First-principles data

Crystal, System, Functional, Remark, "Energy change on moving Ge from the film's middle to the site, negative if favorable [eV per Ge]"
"free-standing ZrO2 slab (parent phase: antipolar orthorhombic Pbca, orientation: (001), cation layers: 6)", "indexed on a 10.1 × 5.3 × 5.1 Å cell, bare, doped with 1 Ge for Zr per 53 Å² cell, dopants in the outermost cation layer", PBEsol on r2SCAN+rVV10 geometries, the same calculation in r2SCAN+rVV10 missed its lab check, -1.138